Calculations on ZrBr2 adsorbed on Si-terminated ZrSi2(021) (axes c < a < b) with rev-vdW-DF2 yield a q_Bader(ads) of 0.41 e, an adsorption-induced work function change at a coverage of one adsorbate per 0.92 nm² of 0.33 eV and an ω_max of the adsorbate (harmonic) of 274 cm^-1. With HSE06 on r²SCAN geometries, we obtain for an In atom (bonded to 5 O at 2.06 to 2.34 Å) in amorphous InGaZnO4 (no defects, quench #1) (remark: such values missed their lab check, which had only other elements; a learned potential made the glass) a ¹¹⁵In C_Q of 260 MHz. With transition-state theory on r²SCAN+rVV10, we obtain for the reaction O-H* + MoF6 → O-MoF5* + HF at a full inhibitor layer of butylphosphonic acid (bound by BuPO3H2 + OH* → PC4H10O3* + H2O; 3.4 per nm²) on amorphous SiO2 with 4.1 OH per nm² (1.45 nm² cell, gas at 10 Pa) (remark: not checked against measurements; one patch of a glass that a learned potential made; the slab has a lower form; with estimated vibrations) a log10 of the forward prefactor in s⁻¹ at 400 °C, with the adsorbed state as the initial state of 13.2 and a log10 of the surface reaction rate constant relative to the adsorbed state, k in s⁻¹, T = 400 °C of -7.3. With r2SCAN meta-GGA, we obtain for an In atom (bonded to 6 O; 3.37 Å from the defect) at an O vacancy holding one H (charge +1; as H on metal; the missing O was bonded to 1 In and 2 Ga; nearest metals Ga at 2.1 Å, Ga at 2.4 Å, In at 2.7 Å, Zn at 3.2 Å and Zn at 3.2 Å) in amorphous In-Ga-Zn oxide (In:Ga:Zn = 2:1:2) (remark: such values missed their lab check, which had only other elements; a learned potential made the glass) a ¹¹⁵In C_Q of -222 MHz and an asymmetry parameter of the nuclear quadrupole interaction of 0.86. Calculations on perovskite SrTiO3 with 5 Hf for Ti in 8 formula units (one quasi-random cell, stress-free, space group P1, pseudocubic axes a ≤ b ≤ c) with DFT (PBEsol) (remark: not checked against measurements) yield an a-axis lattice constant of 4.005 Å, a b lattice parameter of 4.009 Å, a c lattice parameter of 4.014 Å, a formula-unit volume of 64.45 Å^3, a mean angle subtended at a shared anion by adjacent octahedral cations of 161.0 ° and a maximum lattice angle deviation from 90° of 0.1 °. With ωB97X-D3(BJ), we obtain for gaseous Rh(Me-amd)(C2H4)2⁻ (doublet, anion of: (N,N'-dimethylacetamidinato)bis(ethylene)rhodium) a shortest central atom–ligand distance d(Rh–N) of 2.209 Å, a largest Rh–N separation between centre and ligand of 2.404 Å, a shortest central atom–ligand distance d(Rh–C) of 2.097 Å, a largest Rh–C separation between centre and ligand of 2.112 Å, a C2H4-Rh-C2H4 angle of 134 degrees and a smallest C2H4-Rh-N angle of 100 degrees. Calculations on gaseous MoO2Cl(OMe) (name: chloro(methoxo)dioxomolybdenum) with binary-encounter-Bethe (BEB) theory on Hartree-Fock orbitals with an ωB97M-V threshold (remark: not checked against measurements; Hartree-Fock's electronic state may differ from DFT's) yield a maximum total electron ionization cross section σ_max of 12.9 Å² and an incident electron energy at maximum ionization cross section of 90 eV. Calculations on the CH2N adsorbate on a Si/Ti-terminated (131) slab of C54-type TiSi2 (bulk axes a < b < c) with rev-vdW-DF2 (remark: this method missed its lab check) yield a formation energy referenced to gas-phase CH4, NH3 and H2 of 0.16 eV.